DFT results

dehydrated a-SiO2 (strained, exposed Si sites, 1.4 free OH nm⁻²), C atom (bonded to O and 2 C; one of 2 alike) of intact adsorbed acetylacetone (enol), surface coverage 0.69 nm⁻² by HSE06 ΔSCF on r²SCAN+rVV10 geometries (remark: not checked against measurements; one small patch, and a learned potential made the glass; the surface is metastable, as it has a lower form; at best metastable, as a reacted form is lower; less sure, as electrons probably drifted into a level that the hole pulls down) => EB(C 1s) − EB(C 1s of Hacac gas, site bonded to O and 2 C with heavy atoms at 1.25, 1.43 and 1.50 Å) 0.96 eV